We ran r2SCAN+D4 on MgCdO2 (R-3m) and found that its static k value is 14.1.